1. amorphous oxide with a metal composition of In:Ga:Zn = 3:2:1, O atom (bonded to 2 In and 1 Ga; 3.09 Å from the defect) at an O vacancy holding one H (charge +1; as H on metal; the missing O was bonded to 1 In, 1 Ga and 2 Zn; nearest metals In at 2.0 Å, Zn at 2.1 Å, Zn at 2.3 Å, Ga at 2.5 Å and In at 3.6 Å): LAK on r2SCAN geometries (remark: such values missed their lab check; a learned potential made the glass; includes a lasting rearrangement of the glass) NQCC C_Q for ¹⁷O 3.54 MHz